Simulation summary

monoclinic CoPdAs$_6$ [C2/m, no. 12], (110) slab, 8.9 Å film
functional: SG4
work function: 4.63 eV

trigonal MnFe$_2$Co$_2$ [P3m1, no. 156], Cr$_{Mn}$ center (next to 6 Co and 6 Mn), 16.7% Cr
functional: PBEsol
remark: doubtful
unit cell dimension a: 2.440 Å
c-axis length: 19.46 Å
average nearest-neighbor distance at the 12-coordinate dopant site: 2.423 Å
volume change per atom: 0.423 %

tetragonal Ti$_5$In$_2$Bi [I4/mmm, no. 139]
functional: HSE06
N(E) within ~0.2 eV of E$_F$: 0.597 states/eV per atom

Sc2MnNiO6 [P21/c], (010) surface, 5.3 Å film
functional: r2SCAN
remark: not the ground state
surface energy per unit area: 1.68 J/m^2

rhombohedral Zr$_3$VTe$_8$ [R$\bar{3}$m, no. 166], freestanding sheet, 2 layers
functional: HISS
net spin moment: 0.15 μ_B/atom

monoclinic SrAlSiN$_3$ [P2$_1$, no. 4], Al$_{Sr}^{0}$ center, 48-atom cell, from the pure elements
functional: r2SCAN
formation energy: 2.51 eV

BeCN$_2$, (100) surface slab, about 9 Å thick (on the ordered crystal's own axes)
functional: HSE06
calculated bandgap: 5.20 eV

hexagonal Y$_2$SnC [P6$_3$/mmc, no. 194], (11$\bar{2}$0) slab, 3.6 Å film
functional: EV93
remark: doubtful
N(E) within ~0.2 eV of E$_F$: 0.249 states/eV per atom

4H-Ag, Sn$_{Ag}$ center (site 1 of 2), 1 in 36
functional: PBEsol
remark: doubtful
substitution energy E$_{sub}$: -0.53 eV

tetragonal Hf$_2$TaAu [P4/mmm, no. 123], Mo$_{Ta}$ center, 1 in 8
functional: PBEsol
N(E) within ~0.4 eV of E$_F$: 0.929 states/eV per atom

cubic Ti$_3$Ga$_2$N [P4$_1$32, no. 213], P$_{N}$ center, 1 in 4
functional: r2SCAN
N(E) within ~0.4 eV of E$_F$: 0.639 states/eV per atom

tetragonal RbKCaH$_4$ [I4mm, no. 107], (100) slab, 4.4 Å film
functional: HSE06
calculated bandgap: 4.15 eV